Q: What does HSE06 (relaxed in HSE06) give for incorporated water (one molecule, as H2O or two hydroxyls) in low-density InGaZnO4 glass (ρ = 4.75 g·cm⁻³) (at a site beside a void where it rests at charge 0 as two hydroxyls, with O bonded to In at 2.08 Å, In at 2.10 Å, and O bonded to In at 2.03 Å) (remark: a learned potential made the glass; not checked against measurements, and a related check on crystals missed; one site in one model)?
A: The energy as two hydroxyls less that as the whole molecule is -0.51 eV.